Calculated properties

trigonal Be2LiNaAs2 in P-3m1, No. 164 / PET-OMat-S (machine-learned potential) / lowest q = 0 optical phonon frequency ν_opt (minus sign if imaginary): 70.90 cm^-1